Calculated properties

We ran HSEsol on a (110) slab of monoclinic Pb2Sn4S3Se3 (space group #10) (d_slab = 10.8 Å) and found that its calculated Eg is 0.70 eV.